DFT results

zinc-blende BeSe [F-43m]; DFT (r2SCAN); volume 17.2 Å³ per atom